Simulation summary

When the (10-10) facet of SrAs (P-62m, #189) (outermost layer Sr, subsurface 2 As, Sr and Sr2As2, from the bulk band edges) is calculated with HSE06, the VBM depth below vacuum is 3.33 eV.
We ran r²SCAN on the (0 1 0) facet of TlCs (Fddd, #70) (outermost layer TlCs, subsurface Cs4Tl4, from the bulk band edges) and found that its VBM depth below vacuum is 2.09 eV.
We ran r²SCAN on the (0001) facet of AlInMgF6 (P312, #149) (outermost layer a half layer of In, subsurface 3 F, from the bulk band edges) and found that its VBM depth below vacuum is 6.25 eV.
When the (1 1 0) facet of NbLi5O5 (C2/m, #12) (outermost layer a half layer of O, subsurface 2 Li, from the bulk band edges) is calculated with HSE06, the VBM depth below vacuum is 6.62 eV.
When the (1 0 0) facet of Nb4SrBaO12 (P4/mmm, #123) (outermost layer a half layer of O, subsurface BaNb2O2, from the bulk band edges) is calculated with r²SCAN, the VBM depth below vacuum is 6.63 eV.
When the (1 0 2) facet of AlInAg2Se4 (I-4, #82) (outermost layer Se, subsurface Ag2InAlSe2, from the bulk band edges) is calculated with HSE06, the VBM depth below vacuum is 6.23 eV.
We ran HSE06 on the (10-11) facet of Mn2FeC6N6 (P-31m, #162) (outermost layer a half layer of N, subsurface C, a half layer of N and MnC, from the bulk band edges) and found that its VBM depth below vacuum is 9.52 eV.
We ran HSE06 on the (0 0 1) facet of V2Zn2O7 (P-1, #2) (outermost layer 2 O, subsurface Zn, from the bulk band edges) and found that its VBM depth below vacuum is 8.26 eV.
We ran HSE06 on the (10-11) surface of Rb4CdBr6 (R-3c) (ending in half a plane of Cd over Br, from the bulk band edges) and found that its VBM depth below vacuum is 7.55 eV.
We ran HSE06 on the (4 0 -1) facet of ordered SiTe0.5Se1.5 (Cm, #8) (outermost layer Se, subsurface Te, from the bulk band edges) and found that its VBM depth below vacuum is 5.87 eV.
We ran HSE06 on the (-221) surface of fibrous red P (P-1) (ending in P (out of 6 P) over 3 P (out of 7 P), 4 P, 4 P (out of 7 P), 5 P (out of 6 P) and 8 P, from the bulk band edges) and found that its VBM depth below vacuum is 6.03 eV.
We ran r2SCAN+U on the (0 0 1) facet of Ti2Si2O7 (C2/m, #12) (outermost layer O, subsurface Si, from the bulk band edges) and found that its VBM depth below vacuum is 9.70 eV.